Computed values

According to r²SCAN+DMFT at 600 K, paramagnetic, La2IrO6 (P21/c) (double counting: following, kelvin: 600) has a paramagnet's largest lasting local moment along one axis by DMFT of 1.90 μB.
According to PBEsol+DMFT at 600 K, paramagnetic, orthorhombic Fe$_{3}$O$_{4}$ (Imma) has a paramagnet's largest lasting local moment along one axis by DMFT of 4.80 μB.